Calculated properties

Crystal	Symmetry	Case	Functional	Result
Ga₃In₄PAs₆	R3m, #160	-0.5% strain applied along the [0001] axis	PBE	average transverse strain 0.114 %
Mo₂WN₃	C2/m, #12	ordered C2/m structure with 33% unlike-atom pairs	PET-OMAD-S (machine-learned potential)	energy relative to the C2/m ordering with 50% unlike pairs 0.623 meV per atom